Simulation summary

Calculations on rhombohedral Hg$_2$Zn$_3$Te$_5$ in R3m with HSE06 yield a volume of 31.5 Å³/atom.
With PBEsol, we obtain for monoclinic Ag$_2$SiTe$_3$ in Cm a volume of 29.5 Å³/atom.
With PET-OMat-S (machine-learned potential), we obtain for tetragonal LaAgMoWO$_8$ in I-4 a volume of 14.6 Å³/atom.
With r2SCAN+SOC, we obtain for monoclinic Nb$_6$Mo in C2/m a volume of 17.6 Å³/atom.
With PET-OMat-S (machine-learned potential), we obtain for tetragonal Ti$_4$FeNi in P4/mmm a volume of 14.4 Å³/atom.
With r²SCAN, we obtain for trigonal AlB$_2$As$_2$Sb in P3m1 a volume of 18.3 Å³/atom.
Calculations on monoclinic Ga$_2$Te$_5$ in C2/m with rVV10 yield a volume of 33.0 Å³/atom.
Calculations on tetragonal CoRuNiGa$_3$ in I4/mmm with PET-OMat-S (machine-learned potential) yield a volume of 12.8 Å³/atom.